DFT results

formula, space group, system, functional, remark, net spin moment of the cell [μB], largest spin moment on one atom [μB]
SnSi5Ge6, "Cm, No. 8", "neutral vacancy on the Ge sublattice (site 4 of 6), 36-atom cell", GGA-PBEsol, doubtful, 0.111, 0.014
rutile tin(IV) oxide, -, "O-site N, under +3% of biaxial strain in the (001) plane, 6.25% N", r²SCAN, -, 1, 0.628